rhombohedral As2Te3, iridium substituting for tellurium (6-fold site), 1/21 substitution
functional: DFT-LDA
remark: doubtful: it includes the strain energy of another functional's geometry
substitutional energy: 0.71 eV

langasite-type Ba3Ga3Si2NbO14, aluminum substituting for silicon, 1/4 substitution
functional: r2SCAN meta-GGA
substitutional energy: 3.04 eV

TiBaO3 (C222_1), sulfur substituting for oxygen (site 3 of 5), 1/18 substitution
functional: HSE06 hybrid DFT
remark: doubtful: it includes the strain energy of another functional's geometry
substitutional energy: 3.49 eV

Li2Sb (P31c), cadmium substituting for lithium (13-fold site), 1/36 substitution
functional: DFT (PBEsol)
substitutional energy: 0.64 eV

Hf4In2BN (P-3m1), Pb substituting for In, 1 in 8
functional: rev-vdW-DF2
remark: doubtful: it includes the strain energy of another functional's geometry
substitutional energy: 0.31 eV

beta-AuTi3, tantalum substituting for titanium, 1/24 substitution
functional: HSE06 hybrid DFT
substitutional energy: 0.20 eV

Ag3PS4 (Pmn2_1), bismuth substituting for phosphorus, 1/4 substitution
functional: MACE-MPA-0 (machine-learned potential)
substitutional energy: 1.30 eV

Al6Cu2Ni3Co (Amm2), lead substituting for aluminum (next to 6 Al, 2 Cu and 6 Ni), 1/12 substitution
functional: SevenNet-l3i5 (machine-learned potential)
substitutional energy: 2.46 eV

Cd6SSe3Te2 (Pm), bismuth substituting for tellurium (site 1 of 2), 1/8 substitution
functional: BEEF-vdW
remark: doubtful: it includes the strain energy of another functional's geometry
substitutional energy: 1.86 eV

InMg3 (P6_3/mmc), tin substituting for indium, 1/12 substitution
functional: OFR2
remark: doubtful: it includes the strain energy of another functional's geometry
substitutional energy: -0.07 eV

MoPt2-type Pt2W, zirconium substituting for tungsten, 1/9 substitution
functional: r2SCAN+SOC
remark: doubtful: it includes the strain energy of another functional's geometry
substitutional energy: -2.18 eV

ZnSn3O4 (Amm2), gallium substituting for zinc (site 1 of 2), 1/4 substitution
functional: DFT-LDA
remark: doubtful: it includes the strain energy of another functional's geometry
substitutional energy: 0.07 eV

YV6Sn6 (P6/mmm), Bi substituting for Sn (6-fold site), 1 in 18
functional: HSE06 hybrid DFT
remark: doubtful: it includes the strain energy of another functional's geometry
substitutional energy: 0.68 eV

Sn2Ge2SSe7 (Pm), gallium substituting for germanium (next to 2 S and 4 Se), 1/4 substitution
functional: HSE06+D3(BJ)
remark: doubtful: it includes the strain energy of another functional's geometry
substitutional energy: -0.14 eV

Sn3GaAg4Sr2 (C222), antimony substituting for tin (4-fold site), 1/9 substitution
functional: MACE-MPA-0 (machine-learned potential)
substitutional energy: -0.17 eV

AgNCO (Cmcm), iron substituting for silver, 1/8 substitution
functional: DFT-LDA
remark: doubtful: it includes the strain energy of another functional's geometry
substitutional energy: 0.84 eV

Ga2Mg5Ca (Immm), silicon substituting for gallium, 1/6 substitution
functional: DFT (PBEsol)
substitutional energy: 0.06 eV

Al3Ta4 (P6/mmm), vanadium substituting for tantalum (8-fold site), 1/16 substitution
functional: r2SCAN+D3(BJ)+SOC
remark: doubtful: it includes the strain energy of another functional's geometry
substitutional energy: 0.02 eV

AuAs2F12 (P-1), selenium substituting for fluorine (site 5 of 6), 1/24 substitution
functional: r2SCAN+D4
remark: doubtful: it includes the strain energy of another functional's geometry
substitutional energy: 2.58 eV

La2TiIr3Si4 (C222), As substituting for Si (site 2 of 3), 1 in 12
functional: r2SCAN+SOC
remark: doubtful: it includes the strain energy of another functional's geometry
substitutional energy: 0.42 eV

Al3Ru4B2 (P4/mmm), gallium substituting for aluminum (next to 2 Al, 4 B and 8 Ru), 1/12 substitution
functional: r2SCAN meta-GGA
substitutional energy: 1.35 eV

rhombohedral perovskite CuLaO3, sulfur substituting for oxygen, 1/24 substitution
functional: DFT (PBEsol)
substitutional energy: 3.05 eV

Ti5Zr2HfN4 (Pmm2), phosphorus substituting for nitrogen (next to 1 Hf and 5 Ti), 1/12 substitution
functional: OFR2
remark: doubtful: it includes the strain energy of another functional's geometry
substitutional energy: 2.49 eV

Al2Mo5Ti (P-4m2), silicon substituting for aluminum, 1/8 substitution
functional: vdW-DF2
remark: doubtful: it includes the strain energy of another functional's geometry
substitutional energy: 0.15 eV